Calculated properties

* 4H-SiC (P6$_3$mc), boron–magnesium defect pair (BC–MgSi), 4H polytype, charge -2, spin 1/2, on the quasi-cubic site of C and the quasi-cubic site of Si, about C3v symmetry, nucleus: Mg with 3 C at 2.07 Å and 1 B at 2.21 Å, part of the defect, 2.21 Å from the atom with the most spin: DD-PBE0 on HSE06 geometries ²⁵Mg NQCC 15.3 MHz, net spin within the atom's Voronoi cell 0.108 electrons
* Si$_2$CN$_4$ (Aea2), cobalt incorporated on the silicon sublattice (CoSi): DD-RSH-CAM (remark: this method missed its lab check on levels) zero-phonon energy for electron capture at a centre of charge -1 3.93 eV, structural relaxation energy after a defect of charge -1 captures an electron 0.84 eV, mean phonon energy E$_{ph}$ for capture of an electron by the -1 charge state 126 meV, lower bound on the Huang–Rhys factor S for electron capture in charge state -1 6.7, classical barrier for nonradiative electron capture in the -1 charge state 2.87 eV, peak emission energy E$_{em}$ for electron capture at charge -1 (if radiative) 3.10 eV
* N$_2$ adsorbate on Ru(0001) with a preadsorbed chd density of 1.9 nm⁻², 1.59 nm² cell, chd: 1,3-cyclohexadiene: optB88-vdW//rev-vdW-DF2 (remark: the same calculation in rev-vdW-DF2 missed its lab check on clean surfaces; the clean surface's cell may differ in width) change in adsorption energy relative to the clean surface (positive = weaker binding) -0.13 eV
* polar orthorhombic (Pca21) Hf0.5Zr0.5O2 with La on 3.12% of the cation sites and F on 1.56% of the anion sites, stress-free, one quasi-random Zr16Hf15LaO63F cell, uniform polarization reversal through the tetragonal structure: r2SCAN meta-GGA (remark: the same calculation in r2SCAN+rVV10 missed its lab check; real films switch at far lower fields) E$_c$,int from the path's maximum slope, forward direction 12.9 MV/cm, E$_c$ (intrinsic, max. path slope, backward) 13.1 MV/cm
* HfZrO$_4$ (Pc), lanthanum–hydrogen defect pair (La$_{Hf}$–H$_{i}$), polar orthorhombic phase, Hf and Zr in alternate (001) planes, charge +1, spin 1/2, about C1 symmetry, nucleus: Zr with 7 O at 2.02 to 2.30 Å, 4.01 Å from the atom with the most spin: DD-PBE0 on HSE06 geometries (remark: a lower, rearranged state exists; the isotropic part is numerically unsure by about 3 MHz; the isotropic part lacks core polarization) isotropic ⁹¹Zr HFCC -14.3 MHz
* hydroxylated α-cristobalite SiO$_2$(101) (single silanols, 4.9 OH/nm²), band of the bend of OH bonded to In and Si (one mode per cell) at the reacting site after the step O-SiMe3* + InMe3 → O-InMe2* + SiMe4 (earlier: SiMe3(NMe2) binds at O-H and loses NMe2 as HNMe2), simulation cell of 1.6 nm²: DFT (PBEsol) (remark: not checked against measurements; another conformer than in r2SCAN+rVV10; the product may have lower forms) infrared band strength per cell for out-of-plane polarisation 48 km/mol
* fragmentation of surface-bound Ni(cyclo[C(CHCH$_3$)CHCHCHCH]) into Ni and cyclo[C(CHCH$_3$)CHCHCHCH] adsorbates on aluminum-terminated NiAl(100): optB88-vdW//rev-vdW-DF2 (remark: the same calculation in rev-vdW-DF2 missed its lab check; the saddle is mainly another motion than the bond's breaking) transition-state energy relative to the adsorbed reactant 0.58 eV
* AlHI2 adsorbed on Al-terminated Ni2Al3(10-11): r²SCAN+rVV10//rev-vdW-DF2 (remark: the same calculation in rev-vdW-DF2 missed its lab check) E$_{ads}$ (negative if bound) -2.81 eV, formation energy E$_f$ with respect to solid aluminum and gaseous HI and H$_2$ -4.27 eV
* the reaction Ti(N(CH3)2)2Cl2* → Ti(CH3NCH2)(N(CH3)2)Cl2* + H* on Si/Ti-terminated Ti5Si3(0001): rev-vdW-DF2 (remark: the program warned about an electronic state; the barrier may be far too high, as the path may not begin at the reactant's lowest pose; it probably has a faster way to split) C-H bond length in the transition state (breaking bond) 1.48 Å, absolute value of the transition-state imaginary frequency, frozen slab 820 cm⁻¹, net Bader charge of the adsorbate at the transition state -0.90 e, ZPE(TS) − ZPE(reactant state) -0.17 eV
* bixbyite In$_2$O$_3$ (Ia-3), magnesium–silicon defect pair (MgIn–SiIn), charge 0, C1 symmetry, local vibrational mode: the 2nd highest of 6 found about its light atoms, mainly a stretch of O-Si: r2SCAN meta-GGA (remark: its lab check passed, but had no case like this; the structure may be metastable in r2SCAN; further local modes may be missing) ²⁸Si→³⁰Si isotope shift of the harmonic frequency for the defect's Si atom -4.8 cm⁻¹, harmonic isotopic shift on replacing ¹⁶O with ¹⁸O at a site 1.69 Å from the defect's Si -14.1 cm⁻¹
* corundum (Al$_2$O$_3$), lanthanum–zirconium defect pair (LaAl–ZrAl), charge -1, spin 1, about C1 symmetry, nucleus: O with 3 Al at 1.82 to 2.02 Å and 1 La at 2.42 Å, 3.35 Å from the atom with the most spin: HSE06 hybrid DFT principal component of A(¹⁷O) with the smallest absolute value -4.36 MHz, principal component of A(¹⁷O) with the second-largest magnitude -4.65 MHz, principal component of A(¹⁷O) with the largest absolute value -9.06 MHz, core-polarization contribution to the ¹⁷O isotropic hyperfine coupling constant 0.94 MHz
* gaseous AlMeI, name: iodo(methyl)aluminium: binary-encounter-Bethe (BEB) theory on G0W0 levels//ωB97X-D3(BJ) (remark: not checked against measurements) total electron ionization cross section at 50 eV 12.6 Å², total electron ionization cross section at 70 eV 12.3 Å², total electron ionization cross section at 100 eV 11.3 Å², total electron ionization cross section at 200 eV 8.17 Å², total electron ionization cross section at 500 eV 4.48 Å², total electron ionization cross section at 1000 eV 2.64 Å²
* monoclinic HfO$_2$ (P2$_1$/c), tin–titanium defect pair (SnHf–TiHf), charge -1, spin 1/2, about C1 symmetry, nucleus: Ti with 7 O at 2.02 to 2.28 Å, part of the defect and with the most spin: DD-PBE0 on HSE06 geometries (remark: not checked against measurements) C$_Q$(⁴⁷Ti) -65.6 MHz
* the aqueous cleavage of the Ge-Ge bond of Ge(OGeH3)(GeH3)2-GeH3 (a cluster model of germanium under its native oxide) by F⁻, 3 further explicit waters, etchant at 1 mol/L, direct path with no adduct: PBE0-D3(BJ)/SMD//B3LYP-D4 (remark: this method missed its lab check; ωB97M-V's barriers for Ge and SiGe are far above those from measured etch rates) overall free-energy barrier ΔG‡ (25 °C, largest climb from the reactants or any earlier minimum) 143.4 kJ/mol, log10 k (Eyring, per bond, k in s⁻¹, 25 °C, 1 M etchant) -12.3
* rutile GeO$_2$ (P4$_2$/mnm), zinc incorporated on the germanium sublattice (ZnGe), charge -1, spin 1/2, about D2h symmetry, nucleus: Ge with 6 O at 1.87 to 1.92 Å, 3.42 Å from the atom with the most spin, mean of 4 alike: r²SCAN on HSE06 geometries e²qQ/h of ⁷³Ge 12.1 MHz, net spin within the atom's Voronoi cell -0.001 electrons
* non-crystalline In-Zn oxide of metal composition In:Zn = 1:5, O atom (bonded to 4 Zn; 2.53 Å from the defect) at interstitial H (charge -1; as H on metal; nearest metals Zn at 1.6 Å, Zn at 1.6 Å, Zn at 2.6 Å, Zn at 2.7 Å and Zn at 2.9 Å): LAK on r²SCAN geometries (remark: such values missed their lab check; a learned potential made the glass; the structure isn't a minimum in HSE06; usually not the lowest form at this charge; includes a lasting rearrangement of the glass) ¹⁷O NMR quadrupolar coupling parameter C_Q 2.55 MHz
* amorphous Ga-Zn oxide (Ga:Zn = 2:1), Ga atom (with a share of the trapped electrons; neighbours O at 1.93, 1.94 and 1.96 Å; nearest metal Ga at 2.58 Å; 3.93 Å from the defect) at interstitial H (charge -1; as a hydroxyl; nearest metals Ga at 2.5 Å, Zn at 2.5 Å, Zn at 2.5 Å, Ga at 3.0 Å and Ga at 3.0 Å): LAK on r²SCAN geometries (remark: such values missed their lab check; a learned potential made the glass; metals trap two of the electrons; includes a lasting rearrangement of the glass) ⁷¹Ga quadrupole coupling C_Q (eQV_zz/h) -29.2 MHz, quadrupolar asymmetry 0.30
* the aqueous cleavage of the Si-O bond of Si(OH)2F-OH by H2F3⁻, 3 further explicit waters, etchant at 1 mol/L, associative path: DLPNO-CCSD(T)/CBS//B3LYP-D4 plus ωB97M-V/SMD solvation (remark: this method missed its lab check) reactant-complex free energy at 25 °C, referenced to the free reactants 6.7 kJ/mol, Gibbs energy of activation Δ‡G for TS1 measured from the isolated reactants (formation of the Si-F bond, 25 °C) 34.4 kJ/mol, ΔG(INT1, adduct) at 25 °C relative to separated reactants 8.0 kJ/mol, Gibbs energy ΔG at 25 °C of transition state 2 (3 hydrogen transfers) referenced to infinitely separated reactants 32.9 kJ/mol, ΔG(separated reactants → adduct Int2) at 25 °C 9.1 kJ/mol, Gibbs energy ΔG of the Si–O bond-breaking transition state TS3 at 25 °C referenced to infinitely separated reactants 14.2 kJ/mol
* Tb-substituted polar orthorhombic ZrO$_2$ with Tb on 12.5% of cation sites and 3.12% of the O sites vacant to compensate it, cell and ions relaxed to zero stress, single Zr$_{28}$Tb$_4$O$_{62}$ SQS cell: HSE06 hybrid DFT (remark: a more distorted form of the stress-free polar phase is lower) average low-frequency dielectric constant at constant strain 25.5, ε$_a$ at fixed strain (static, long axis) 20.6, static dielectric tensor component ε$_{22}$ at constant strain 25.7, static relative permittivity ε$_r$ along the polar c-axis at constant strain 30.3
* polar Pca2₁ Hf$_{0.5}$Zr$_{0.5}$O$_2$ with cation-site Al and anion-site H fractions of 6.25% and 3.12% respectively, stress-free, one SQS (Hf$_{15}$Zr$_{15}$Al$_2$O$_{62}$H$_2$), homogeneous switching, polar layers become spacers and spacers become polar: DFT-LDA (remark: not checked against measurements; the saddle didn't fully converge) activation barrier for ferroelectric switching 50.5 meV per formula unit
* 5-coordinated surface site of ScF$_3$ (100), reaction Sc(NH2)2* + F* → Sc vacancy + ScF(NH2)2(g) at a top Sc atom (originally bonded to 5 F), cell area 1.62 nm²: RPBE//r²SCAN+rVV10 (remark: not checked against measurements; includes a rearrangement of the surface; the vacancy's form may be peculiar to r2SCAN+rVV10) E$_{des}$(etch product) 4.70 eV
* m-ZrO$_2$, carbon–tantalum defect pair (CO–TaZr), S = 1/2 center of charge 0 and roughly C1 symmetry, on the O site coordinated by 4 Zr at 2.21 Å on average: DD-PBE0 on HSE06 geometries (remark: this charge is never the stable one) integrated spin density summed over all C sites 0.68 electrons, integrated spin density summed over all O sites 0.20 electrons, integrated spin density summed over all Ta sites -0.01 electrons, integrated spin density summed over all Zr sites 0.12 electrons
* one Cr atom on free-standing pristine monolayer 1H-WSe2, at 2% biaxial tension: HSE06+rVV10 on r²SCAN+rVV10 geometries (remark: the same calculation in r2SCAN+rVV10 missed its lab check) E$_{bind}$ at the most favourable binding site, free-atom reference, positive when bound 0.80 eV, transition-state energy relative to the isolated atom, for passage through the sheet 1.26 eV
* non-crystalline In-Ga oxide of metal composition In:Ga = 1:1, O atom (bonded to 1 In and 2 Ga; 1.63 Å from the defect) at interstitial H (charge -1; as a hydroxyl; nearest metals Ga at 2.3 Å, Ga at 2.6 Å, In at 2.6 Å, Ga at 2.6 Å and In at 2.7 Å): r2SCAN meta-GGA (remark: such values missed their lab check; a learned potential made the glass; metals trap two of the electrons, and in HSE06 such forms are almost never as stable as charge +1; includes a lasting rearrangement of the glass) ¹⁷O NMR quadrupolar coupling parameter C_Q 3.08 MHz, quadrupolar asymmetry 0.65